Formula  Case  Theory  Volume per cation site (at the transition state) [Å³]  C/a ratio (at the transition state)  Theoretical band gap (at the transition state) [eV]
wurtzite AlN doped with 41.7% Sc on the cation sites, with the dopants aligned in continuous columns along the c axis  zero stress, Al28Sc20N48 supercell, homogeneous polarization switching via the layered hexagonal phase  r2SCAN+rVV10  22.43  1.261  1.50